According to HSE06 ΔSCF on r2SCAN geometries, a Ga atom (with a share of the trapped electrons; neighbours O at 1.93, 2.03, 2.03 and 2.07 Å; nearest metal Ga at 2.60 Å; 1.21 Å from the defect) at an O vacancy holding one H (charge -1; as H on metal; the missing O was bonded to 1 In, 1 Ga and 2 Zn; nearest metals Ga at 1.2 Å, Ga at 1.7 Å, Ga at 2.8 Å, Zn at 3.0 Å and In at 3.3 Å) in InGaZnO₄ quenched into the amorphous state at 3 K ps⁻¹ (remark: not checked against measurements; a learned potential made the glass; it may ionize in a larger cell; metals trap two of the electrons, and in HSE06 such forms are almost never as stable as charge +1; without the cell's charged background, about 0.2 eV higher per unit of positive charge) has a ΔBE(Ga 2p) relative to the Ga mean in the defect-free film of -0.49 eV.